Ti₂ZrHfO₈ (Pmm2, No. 25), Zrᵢ⁰, 24-atom cell
functional: DFT (PBE)
remark: doubtful
net spin magnetisation per cell: 0.125 Bohr magnetons
highest spin moment of any atom: 0.043 Bohr magnetons

Al₅GaAs₃P₃ (Pmm2, No. 25)
functional: HSE06@PBE
theoretical band-gap energy: 1.97 eV

Ge₅Si₇ (P3m1, No. 156), Ge_Si⁰ (site 4 of 7), 48-atom cell, Si-rich
functional: PW91
remark: doubtful: it includes the strain energy of another functional's geometry
defect formation enthalpy ΔHf: -0.08 eV

BiAgS(0 1 0) surface (Pnma, No. 62), 4.4 Å film
functional: DFT (PBE)
mean nearest-neighbour distance: 2.460 angstrom
film thickness (nucleus to nucleus): 3.210 angstrom
minimum atomic pair distance r_min: 2.373 angstrom